compound, system, theory, "R(F-H) in the transition-state geometry, new bond [Å]", "R(Ge-H) in the transition-state geometry, bond broken [Å]", "R(Ge-F) in the transition-state geometry, bond broken [Å]", lower bound on the size of the imaginary frequency along the reaction coordinate at the TS [1/cm]
H-terminated Si(001)-(2×1) except at the reaction site, "reaction F* + H* → HF(g) (recombinative desorption) at neighbouring atoms of two dimers in one row (Ge-F and Ge-H), 2.36 nm² supercell", r²SCAN+rVV10, 1.17, 1.90, 2.04, 835